With transition-state theory with Eckart tunneling on CCSD(T)//ωB97X-D3(BJ), we obtain for the protonolysis reaction SiHCl3(g) + CH3SH(g) → SiHCl2SCH3(g) + HCl(g) (remark: the same calculation in ωB97M-V missed its lab check on rates) a log₁₀ of the rate coefficient in cm³ molecule⁻¹ s⁻¹ at 100 °C in the high-pressure limit of -31.8, a log₁₀ of the rate coefficient in cm³ molecule⁻¹ s⁻¹ at 200 °C in the high-pressure limit of -28.1, a log₁₀ of the rate coefficient in cm³ molecule⁻¹ s⁻¹ at 300 °C in the high-pressure limit of -25.7 and a log₁₀ of the rate coefficient in cm³ molecule⁻¹ s⁻¹ at 400 °C in the high-pressure limit of -23.9.